| Compound | Space group | Functional | Remark | ΔE$_{mix}$ vs. P$\bar{4}$3m Cd$_3$ZnSe$_4$ and P$\bar{4}$3m Cd$_3$ZnTe$_4$ [meV per atom] |
|---|---|---|---|---|
| ordered Cd$_{0.75}$Zn$_{0.25}$Te$_{0.5}$Se$_{0.5}$ | Cmm2 | HSE06 | doubtful: it includes the strain energy of another functional's geometry | 16.43 |